First-principles data

## amorphous InGaZnO4, Zn atom (bonded to 4 O; 2.97 Å from the defect) at interstitial H (charge -1; as a hydroxyl; nearest metals Ga at 2.4 Å, Ga at 2.6 Å, Zn at 2.9 Å, In at 2.9 Å and Zn at 3.0 Å)
DFT (r2SCAN) results
remark: not checked against measurements; a learned potential made the glass; it may ionize in a larger cell; metals trap two of the electrons, and in HSE06 such forms are almost never as stable as charge +1; includes a lasting rearrangement of the glass; without the cell's charged background, about 0.2 eV higher per unit of positive charge; with the core hole its sign may differ
initial-state zinc 1s core-electron binding energy minus its mean value in the film without defects: -0.06 eV
Zn 1s binding energy shift without final-state effects, relative to the same atom in the absence of the defect: -0.11 eV

## F-terminated α-quartz SiO₂(0001) (9.7 F/nm²), etch step (*O)2SiF2 + H2O(g) → (*O)SiF2(OH) + *OH (H2O breaking the Si-O back bond), 1.44 nm² surface cell
r2SCAN+rVV10 results
remark: not checked against measurements
ΔE_ads prior to reaction (< 0 when bound): -0.36 eV
product energy relative to the separated reactants: -0.22 eV

## hydroxylated m-HfO₂(1̄11) with terminal and bridging OH coverages of 2.3 and 2.3 nm⁻², surface Hf atom (bonded to 6 O, and to O of the adsorbate; 1.8 Å below the adsorbate-free surface's top heavy atom) beside intact adsorbed CO2, adsorbate coverage of 0.76 per nm²
HSE06 ΔSCF on r2SCAN+rVV10 geometries results
remark: its lab check passed, but had no case like this; its calibration, in a metal, may not carry over; at best metastable, as a reacted form is lower; less sure for a transition metal in a compound
EB(Hf 4f7/2) (adsorbate-free surface E_vac = 0, calibrated to one experimental line): 21.54 eV